DFT results

rev-vdW-DF2 run on the reaction RuO(PhEt)* → Ru(PhEt)* + O* on Ru(0001), PhEt: ethylbenzene finished: Ru-O distance in the transition state (breaking bond) = 2.47 Å, magnitude of the transition state's imaginary frequency (rigid slab) = 91 cm-1, net Bader charge on the adsorbate in the transition state = -0.45 e, zero-point correction to the forward barrier = -0.04 eV